Crystal  Space group  experimental value  Functional  Remark  Calculated VBM–CBM gap [eV]
Ho2Pt2Cd3  Cmmm  -  r2SCAN  4f levels left out  0.00
La2SbO  P4/nmm  -  r2SCAN+rVV10  -  0.00
La4Rh2Br3  P-3m1  -  r2SCAN+D4  -  0.00
NaGeTaO5  C2/c  -  DD-RSH-CAM with spin-orbit coupling  -  6.84
Bi6TeO12  R-3  -  G0W0 with spin-orbit coupling  -  3.57
ordered CdSe0.8S0.2  Imm2  -  HSE06  -  1.58
MgZrO3  R3c  -  r2SCANh  -  6.26
γ-P3N5  -  P3N5 (amorphous): optical gap 5.1 eV (film, approximate value)  an optimally tuned hybrid  -  4.65
Mg2SnSiP4  I-4  -  HSE06  -  2.33
Pd3Se2  R32  -  r2SCAN+rVV10  -  0.00
CaY2Ge4O12  Cmme  -  DD-r2SCANH with spin-orbit coupling  -  6.87
Sr2CaUO6  P21/c  -  DD-r2SCANH with spin-orbit coupling  -  4.95